DFT results

ωB97M-V//ωB97X-D3(BJ) predicts that gaseous MoMe(CO)3 (name: tricarbonyl(methyl)molybdenum) has a C 2p share of the extra electron's orbital in the relaxed anion of 37 %, a Mo 4d share of the extra electron's orbital in the relaxed anion of 28 %, a O 2p share of the extra electron's orbital in the relaxed anion of 22 %, a Mo 5s share of the extra electron's orbital in the relaxed anion of 8 % and a root-mean-square radius of the extra electron's orbital in the relaxed anion of 2.2 Å. harmonic transition-state theory on r2SCAN+rVV10//rev-vdW-DF2 gives CHNH2* → NH2* + CH* on Mo(110) (remark: the same calculation in rev-vdW-DF2 missed its lab check on barriers) a log10 of the forward rate constant in s⁻¹ (200 °C) of 7.2, a log10 of the forward rate constant in s⁻¹ (300 °C) of 8.3, a log10 of the forward rate constant in s⁻¹ (400 °C) of 9.1 and a log10 of the backward rate constant in s⁻¹ (300 °C, per site at unit coverages) of -5.4. one-shot HSE06 on r2SCAN+rVV10 orbitals and geometries gives an M-phase (P21/c) HfO2 (001) film with 6 layers of metal ions and vacuum on both sides (26 Å² surface cell, 1 × (one O swapped for 2 F) on each of the top and bottom faces) (remark: this method missed its lab check; the k-mesh can miss a band edge) an ionisation energy (from the bulk band edge, mean of both faces) of 8.42 eV. HSE06 on r2SCAN geometries gives an In atom (neighbours O at 2.03, 2.12, 2.20, 2.22 and 2.25 Å; nearest metal Zn at 3.14 Å; 2.03 Å from the defect) at an O vacancy holding one H (charge 0; as H on metal; the missing O was bonded to 2 In, 1 Ga and 1 Zn; nearest metals In at 2.0 Å, In at 2.0 Å, In at 2.6 Å, In at 3.3 Å and Ga at 3.5 Å) in amorphous 5:1:3 indium-gallium-zinc oxide (remark: not checked against measurements; a learned potential made the glass; the structure isn't a minimum in HSE06; it may ionize in a larger cell; this method's Ga and In couplings were 30 to 70% too small in two measured radicals; the isotropic part lacks core polarization; this form is never the stable one in HSE06) an isotropic ¹¹⁵In hyperfine coupling of 1007 MHz, a principal ¹¹⁵In hyperfine value (smallest in size) of 970 MHz, a principal ¹¹⁵In hyperfine value (middle in size) of 972 MHz and a principal ¹¹⁵In hyperfine value (largest in size) of 1079 MHz. scalar-relativistic r2SCAN gives an isolated neutral Mn–Br atom pair (lowest-energy state found, zero impact parameter, as a function of c.m. collision energy) (remark: not checked against measurements) a distance of closest approach (at 1 eV) of 1.744 Å, a distance of closest approach (at 3 eV) of 1.663 Å, a distance of closest approach (at 10 eV) of 1.499 Å, a distance of closest approach (at 30 eV) of 1.287 Å, a distance of closest approach (at 100 eV) of 1.023 Å and a distance of closest approach (at 300 eV) of 0.795 Å. binary-encounter-Bethe (BEB) theory on Hartree-Fock orbitals with an ωB97M-V threshold predicts that gaseous SnH3(SH) (name: trihydrido(sulfanyl)tin) (remark: not checked against measurements) has an electron-impact ionization rate coefficient (Maxwellian electrons, kT = 2 eV) of 3.3e-16 m³/s, an electron-impact ionization rate coefficient (Maxwellian electrons, kT = 3 eV) of 2.6e-15 m³/s, an electron-impact ionization rate coefficient (Maxwellian electrons, kT = 5 eV) of 1.6e-14 m³/s and an electron-impact ionization rate coefficient (Maxwellian electrons, kT = 10 eV) of 7.6e-14 m³/s. transition-state theory on r2SCAN+rVV10 predicts that the reaction HfCl4 → HfCl3* + Cl* (opening one of the surface's Si-O bonds) on α-cristobalite SiO2(101) slab with 4.9 Si-H terminations per nm² of surface (10 Pa gas pressure, 1.63 nm² cell) (remark: this method missed its lab check on sticking probabilities; with estimated vibrations) has a log10 of the prefactor of the reaction from the adsorbed state in s⁻¹ (250 °C) of 11.7 and a log10 of the rate constant of the reaction from the adsorbed state in s⁻¹ (250 °C) of -2.1. B2GP-PLYP-D3(BJ)//ωB97X-D3(BJ) gives the gas-phase dissociative electron attachment e⁻ + Si(OMe)2(OiPr) → Si(OMe)(OiPr)⁻ + OCH3 (remark: not checked against measurements) a thermochemical threshold energy at 0 K of 3.13 eV. r2SCAN meta-GGA predicts that V_O in a-Ga-Zn-O (Ga:Zn = 1:5) (simulation cell of 150 atoms, sample ID 5) (remark: a learned potential made the glass; not checked against measurements) has a long-range migration barrier from the deepest site (charge +2) of 1.50 eV. optB88-vdW//r2SCAN+rVV10 predicts that the reaction [C4H10O3P]* + Ru(chd)(CO)3 → [C4H10O3P]Ru(chd)(CO)2* + CO (Ru(chd)(CO)3 = tricarbonyl(1,3-cyclohexadiene)ruthenium) at a full inhibitor layer of butylphosphonic acid (bound by BuPO3H2 → PC4H10O3* + ½ H2; 5.6 per nm²), less one molecule per cell, on pristine (100) surface of TiN (in-plane cell area 1.78 nm²) (remark: not checked against measurements; from a constrained structure, not a true saddle) has a transition-state energy (relative to the separated reactants) of 3.70 eV and an activation barrier (from the adsorbed state) of 4.46 eV. RPBE + dilute-defect thermodynamics with r2SCAN vibrations gives Si_i in titanium disilicide in Fddd, No. 70 (non-split, open-site interstitial, lowest E_f of those found, with a the short axis, b the intermediate and c the long axis) (remark: not checked against measurements) a log10 of the equilibrium concentration per lattice site at 400 °C (stoichiometric crystal) of -16.5, a log10 of the equilibrium concentration per lattice site at 400 °C (0.2 at.% excess Si) of -11.4 and a log10 of the equilibrium concentration per lattice site at 400 °C (0.2 at.% excess Ti) of -20.8. HSE06 hybrid DFT predicts that wurtzite AlN with Be on 12.5% of the cation sites and Zr on 12.5% of the cation sites (stress-free, one quasi-random Al36Be6Zr6N48 cell) (remark: this method missed its lab check) has a calculated band gap (counting any defect levels) of 3.5 eV. PBEsol ΔSCF on r2SCAN+rVV10 geometries gives a C atom (bonded to 2 H, O and C) of intact adsorbed EtOH on bare a-InGaZnO4 (adsorption density 0.86 nm⁻²) (remark: its lab check passed, but had no case like this; one small patch, and a learned potential made the glass) a core-level C 1s binding energy (from the vacuum level of the adsorbate-free surface, calibrated to one measured line) of 292.58 eV. PBE0-D3(BJ)//ωB97X-D3(BJ) predicts that the gas-phase ion-pair formation e⁻ + TiCl2(NMe2) → TiCl(NMe2)⁺ + Cl⁻ + e⁻ (remark: not checked against measurements) has a thermochemical threshold energy at 0 K of 8.01 eV. LAK predicts that ScCd7 in Cmcm, No. 63 (r²SCAN meta-GGA geometry, axes labelled b, c, a from longest to shortest) has a product ρλ of resistivity and mean free path (constant mean free path, along a) of 19.2 ×10⁻¹⁶ Ω m², a product ρλ of resistivity and mean free path (constant mean free path, along b) of 17.3 ×10⁻¹⁶ Ω m², a product ρλ of resistivity and mean free path (constant mean free path, along c) of 17.3 ×10⁻¹⁶ Ω m² and a product ρλ of resistivity and mean free path (constant mean free path, from the conductivity's mean over directions) of 17.9 ×10⁻¹⁶ Ω m². PBE0-D3(BJ)/SMD//B3LYP-D4 with no outer waters and a literature proton hydration energy gives the aqueous half-reaction [Cu(NO3)(H2O)5]⁺ + e⁻ ⇌ [Cu(NO3)(H2O)3] + 2 H2O (ligand, in any protonation state: nitrate) (remark: the same calculation in ωB97M-V/SMD missed its lab check; the method's mean absolute error on like measurements is 0.38 V) a standard reduction potential vs SHE of 0.48 V. r2SCAN+rVV10 gives a freestanding (110)-oriented rutile TiO2 (P42/mnm) film 6 cation layers thick (bare 2×1 slab) (remark: not checked against measurements) an effective coordination number in cation layer 1 (counted from the surface, mean of both faces) of 5.0, an effective coordination number in cation layer 2 (counted from the surface, mean of both faces) of 5.6 and an effective coordination number in cation layer 3 (counted from the surface, mean of both faces) of 5.7. ωB97M-V/SMD//B3LYP-D4 predicts that the Si–C bond-breaking reaction of Si(OH)3-CH2Si(OH)3 (a cluster modeling SiC or SiCO) with OH⁻ in water (associative pathway, 3 additional explicit waters, etchant concentration 1 mol/L) (remark: this method missed its lab check; the change with temperature is unreliable) has a Gibbs energy barrier at 80 °C (largest rise from the reactants or any minimum reached first) of 100.3 kJ/mol and a log10 of the Eyring rate per bond in s⁻¹ (80 °C, 1 mol/L of etchant) of -2.0. harmonic transition-state theory on rev-vdW-DF2 predicts that the reaction Ni(CH2CHCH2)(Cp)* → Ni(Cp)* + CH2CHCH2* on Ni/Si-terminated NiSi(111) precovered with 2.6 Si per nm² (slab cell with a surface area of 1.16 nm²) (remark: this method missed its lab check on clean surfaces' barriers; may be too fast, as any rise to the separated fragments isn't counted) has a log10 of the forward rate constant in s⁻¹ (200 °C) of 9.8, a log10 of the forward rate constant in s⁻¹ (300 °C) of 10.4, a log10 of the forward rate constant in s⁻¹ (400 °C) of 10.9 and a log10 of the reaction probability per collision from the gas (300 °C) of 0.0. binary-encounter-Bethe (BEB) theory on Hartree-Fock orbitals with an ωB97M-V threshold gives gaseous BCl2 (name: boron dichloride) (remark: not checked against measurements) an electron-impact ionization rate coefficient (Maxwellian electrons, kT = 2 eV) of 2.1e-16 m³/s, an electron-impact ionization rate coefficient (Maxwellian electrons, kT = 3 eV) of 1.6e-15 m³/s, an electron-impact ionization rate coefficient (Maxwellian electrons, kT = 5 eV) of 1e-14 m³/s and an electron-impact ionization rate coefficient (Maxwellian electrons, kT = 10 eV) of 5.4e-14 m³/s. RPBE predicts that interstitial N at the coherent interface of C54 TiSi2(001) with O-terminated α-quartz SiO2(0001) (one solute atom per 0.59 nm², matched at 1:1 surface cells, rotated by 0.1°, SiO2 strained by -2.9% and -3.4%, with a the shortest axis and c the longest) (remark: not checked against measurements; an idealized interface, with no sites tried inside the SiO2) has a segregation energy from an interstitial site in bulk TiSi2 (negative if bound) (most stable site) of -2.26 eV. HSE06 hybrid DFT gives MoNi4 in I4/m, No. 87 (r2SCAN-relaxed structure) a mean Fermi velocity of 3.74 ×10⁵ m/s. LAK gives SrPtSi in P213, No. 198 (r2SCAN-relaxed structure) a ballistic conductance per area (across the (001) plane) of 0.173 ×10¹⁵ S/m², a ballistic conductance per area (across the (110) plane) of 0.186 ×10¹⁵ S/m² and a ballistic conductance per area (across the (111) plane) of 0.193 ×10¹⁵ S/m². B2GP-PLYP-D3(BJ)//ωB97X-D3(BJ) predicts that the gas-phase dissociative electron attachment e⁻ + Mo(NtBu)2Me → Mo(NtBu)Me⁻ + NtBu (remark: not checked against measurements; spin-contaminated) has a thermochemical threshold energy at 0 K of 4.48 eV.